Computed values

orthorhombic FeNiB2(010) surface (No. 26), d_slab = 11.8 Å; r2SCAN (remark: doubtful: it includes the strain energy of another functional's geometry); surface energy 2.94 J/m²
orthorhombic Cs2PbSnIBr5 (No. 47); HSE03 (remark: doubtful: it includes the strain energy of another functional's geometry); energy of mixing from Cs2PbSnBr6 and Cs2PbSnI6 in the P4/mmm structure 11.65 meV/atom
trigonal CdZnSSe (No. 156), neutral vacant cadmium site (VCd), 36-atom supercell, referenced to the pure elements; PET-MAD-S 1.6+D3(BJ) (machine-learned potential); defect formation energy 3.92 eV
monoclinic SnSi2Ge3 (No. 8), phosphorus-for-germanium substitution (PGe) (site 6 of 6), 1 out of 18; PBEsol (remark: doubtful); substitution energy 0.37 eV
CoFe (Cmmm), (010) surface, 10.0 Å film; PBEsol; density of states within about 0.2 eV of the Fermi level 0.892 states/eV per atom; spin polarisation near the Fermi level -66.39 %; largest spin moment on one atom 2.804 μB
monoclinic SnGeSi(100) surface (No. 12), H-terminated 12.4 Å slab; PBEsol; surface energy relative to the bulk and H2 molecules 0.367 J/m²
orthorhombic SrSc2ZrO6 (No. 26), neutral vacant scandium site (VSc), 40-atom supercell; r2SCAN+rVV10; net spin moment of the cell 3 μB; largest spin moment on one atom 0.675 μB
trigonal RbFeMo2O8(10-10) surface (No. 164), d_slab = 14.6 Å; LDA; net moment 0.19 μB per atom